Simulation summary

Nb4Ti3Ba2O18 (P2_1/c, monoclinic) | r²SCAN | formation energy: -3.19 eV/atom
AuBiS2 (Cm, monoclinic) | r²SCAN+rVV10 | formation energy: -0.24 eV/atom